Computed values

| Crystal | Symmetry | System | Theory | Remark | Result |
|---|---|---|---|---|---|
| zinc-blende SiGe | - | - | GFN1-xTB (tight binding) | - | largest normal-mode wavenumber at the simulation cell's Brillouin-zone center 331.9 cm⁻¹ |
| rock-salt YBi(001) slab | Fm-3m | t_film = 9.5 Å | DFT (PBE) | - | surface energy 0.5 J m⁻² |
| tetragonal SrCaTi2O6 | I-42m | substitutional Na impurity at the Sr site, substitution level 1/4 | DFT (PBE) | - | energy of substitution 4.5 eV |
| TaW | Pm | - | DFT (PBE) | - | density of electronic states g(E) within roughly 0.4 eV on either side of the Fermi level 0.702 states/eV per atom |
| cubic Ti3InN4 | Pm-3m | substitutional O impurity at the N site (next to 6 Ti), substitution level 1/16 | DFT-LDA | doubtful: it includes the strain energy of another functional's geometry | energy of substitution -2.0 eV |
| orthorhombic SnSi2Ge3(010) slab | Imm2 | 18.2 Å slab, dangling bonds saturated with H | HSEsol | - | CBM depth below vacuum 3.5 eV |
| LaGe2NbO8 | I-4m2 | - | SevenNet-0 (machine-learned potential) | - | formation energy -2.2 eV/atom |
| monoclinic SnSi5Ge5C | Pm | - | DFT (PBEsol) | - | density of electronic states g(E) within roughly 0.4 eV on either side of the Fermi level 0.123 states/eV per atom |
| PbFCl-type SrFCl | - | - | DFT (PBE) | - | largest normal-mode wavenumber at the simulation cell's Brillouin-zone center 312.3 cm⁻¹ |
| SnSb2S2Te2 | R3m | P substituting for Te (3-fold site), 1 in 8 | rev-vdW-DF2 | - | energy of substitution 0.4 eV |
| monoclinic Ag3Zn(010) slab | C2/m | t_film = 5.7 Å | PET-OMat-S (machine-learned potential) | - | surface energy 0.9 J m⁻² |
| HfZr3O8 | I-42m | Bi substituting for Zr (site 1 of 2), 8.33% Bi | DFT (PBE) | - | total spin magnetic moment of the cell 0.998 Bohr magnetons; maximum site-projected spin moment 0.169 Bohr magnetons |